Calculations on Bi5ZnK6 (space group Pmmn, No. 59) with r2SCAN+rVV10, quasi-harmonic to first order yield an αV BT (300 K, r²SCAN) of 1.22 MPa/K, an average Grüneisen parameter at 300 K (r2SCAN) of 1.19 and a r2SCAN-calculated average linear thermal expansivity at T = 300 K of 26.3 10⁻⁶/K.

Calculations on MgLa3O (space group Pm-3m, No. 221) with r2SCAN+rVV10, quasi-harmonic to first order yield an αV BT (300 K, r²SCAN) of 1.85 MPa/K, a Grüneisen parameter γ at 300 K (r2SCAN+vdW) of 1.24 and a direction-averaged linear CTE at 300 K (r2SCAN+rVV10) of 10.54 10⁻⁶/K.

Calculations on AlLa3O (space group Pm-3m, No. 221) with r2SCAN+rVV10, quasi-harmonic to first order yield an αV BT (300 K, r²SCAN) of 2.02 MPa/K, a Grüneisen parameter γ at 300 K (r2SCAN+vdW) of 1.30 and a direction-averaged linear CTE at 300 K (r2SCAN+rVV10) of 9.47 10⁻⁶/K.